{"compound": "IrAu3N", "space_group": "Pm-3m", "method": "r²SCAN", "density of states within about 0.2 eV of the Fermi level [states/eV per atom]": 0.640}
{"compound": "InSbPAs", "space_group": "Pmm2, No. 25", "system": "biaxial ε∥ = +1.5%, (010) plane", "method": "PW91", "density of states within about 0.2 eV of the Fermi level [states/eV per atom]": 0.260}
{"compound": "MnFe", "space_group": "P4/mmm, No. 123", "system": "+1.6% axial strain in the [001] direction", "method": "PBEsol", "remark": "doubtful", "density of states within about 0.2 eV of the Fermi level [states/eV per atom]": 1.485, "mean Fermi velocity [10⁵ m/s]": 3.278, "energy relative to the unstrained cell [meV/atom]": 2.301, "uniaxial stress, positive in tension [GPa]": 4.733}
{"compound": "B2 CoAl", "space_group": "Pm-3m", "method": "RPBE", "density of states within about 0.2 eV of the Fermi level [states/eV per atom]": 0.463, "mean Fermi velocity [10⁵ m/s]": 2.998}
{"compound": "NbWAl₆", "space_group": "Cmmm, No. 65", "method": "rSCAN", "density of states within about 0.2 eV of the Fermi level [states/eV per atom]": 0.353}
{"compound": "LaZn₂", "space_group": "Imma, No. 74", "system": "at p = 6 GPa", "method": "r²SCAN", "density of states within about 0.2 eV of the Fermi level [states/eV per atom]": 0.602}
{"compound": "Cu₇In₃", "space_group": "C2, No. 5", "system": "+1% axial strain in the [010] direction", "method": "PBEsol", "density of states within about 0.2 eV of the Fermi level [states/eV per atom]": 0.260}
{"compound": "In₂VCS", "space_group": "P-6m2, No. 187", "method": "PBE", "density of states within about 0.2 eV of the Fermi level [states/eV per atom]": 0.639, "spin polarisation near the Fermi level [%]": 42.34, "largest spin moment on one atom [μB]": 0.657}
{"compound": "TaNb₃CN₃", "space_group": "Pmm2, No. 25", "system": "-0.5% axial strain in the [001] direction", "method": "PBE", "density of states within about 0.2 eV of the Fermi level [states/eV per atom]": 0.368, "energy relative to the unstrained cell [meV/atom]": 0.358, "uniaxial stress, positive in tension [GPa]": -2.322}
{"compound": "FeCoSi₄", "space_group": "R-3m, No. 166", "system": "at p = 15 GPa", "method": "PBEsol", "density of states within about 0.2 eV of the Fermi level [states/eV per atom]": 0.539}
{"compound": "iridium dioxide", "space_group": "P4₂/mnm, No. 136", "method": "PBE", "density of states within about 0.2 eV of the Fermi level [states/eV per atom]": 0.512}
{"compound": "ZrOSe", "space_group": "I-4m2, No. 119", "system": "lattice fixed to that of ZrOS", "method": "PBEsol", "density of states within about 0.2 eV of the Fermi level [states/eV per atom]": 0.080}
{"compound": "molybdenum iron boride", "space_group": "P4/mbm, No. 127", "system": "-1% axial strain in the [100] direction", "method": "PBEsol", "density of states within about 0.2 eV of the Fermi level [states/eV per atom]": 0.538, "spin polarisation near the Fermi level [%]": -34.26, "largest spin moment on one atom [μB]": 1.567, "energy relative to the unstrained cell [meV/atom]": 1.139, "uniaxial stress, positive in tension [GPa]": -3.602}
{"compound": "MgAg5Cd4", "space_group": "P4/mmm", "method": "PBE", "density of states within about 0.2 eV of the Fermi level [states/eV per atom]": 0.250}
{"compound": "AuCu₃Ge₄", "space_group": "P2/m, No. 10", "system": "lattice fixed to that of AuCu₃Sn₄", "method": "PBE", "density of states within about 0.2 eV of the Fermi level [states/eV per atom]": 0.428}
{"compound": "HfTi₂VN₄", "space_group": "P2/m, No. 10", "method": "PBE", "density of states within about 0.2 eV of the Fermi level [states/eV per atom]": 0.429, "spin polarisation near the Fermi level [%]": -4.90, "largest spin moment on one atom [μB]": 1.166}
{"compound": "MgZrBi₂", "space_group": "R-3m, No. 166", "method": "PBEsol", "density of states within about 0.2 eV of the Fermi level [states/eV per atom]": 0.433, "mean Fermi velocity [10⁵ m/s]": 4.925}
{"compound": "AgCu₂Sn", "space_group": "P3m1, No. 156", "method": "PBEsol", "remark": "doubtful", "density of states within about 0.2 eV of the Fermi level [states/eV per atom]": 0.330}
{"compound": "TiTaGe2Si2", "space_group": "F222", "system": "+1.5% shear strain between [010] and [001]", "method": "PBE+SOC", "density of states within about 0.2 eV of the Fermi level [states/eV per atom]": 0.289}
{"compound": "BaHfGe₂Cl", "space_group": "Cc, No. 9", "system": "+1.2% axial strain in the [100] direction", "method": "PBEsol", "density of states within about 0.2 eV of the Fermi level [states/eV per atom]": 0.386, "energy relative to the unstrained cell [meV/atom]": 0.435, "uniaxial stress, positive in tension [GPa]": 0.623}
{"compound": "Pd₃Cu", "space_group": "I4/mmm, No. 139", "method": "AM05", "density of states within about 0.2 eV of the Fermi level [states/eV per atom]": 1.279, "mean Fermi velocity [10⁵ m/s]": 2.425}
{"compound": "dicobalt silicide", "space_group": "P6₃/mmc, No. 194", "method": "LAK", "density of states within about 0.2 eV of the Fermi level [states/eV per atom]": 0.678}
{"compound": "Hf₃Nb₃C₄", "space_group": "P3m1, No. 156", "system": "at p = 5 GPa", "method": "r²SCAN", "density of states within about 0.2 eV of the Fermi level [states/eV per atom]": 0.427}
{"compound": "ZrCuPb₂", "space_group": "P4/nmm, No. 129", "system": "biaxial ε∥ = +3.6%, (001) plane", "method": "PBEsol", "density of states within about 0.2 eV of the Fermi level [states/eV per atom]": 0.547, "mean in-plane stress, positive in tension [GPa]": 3.833}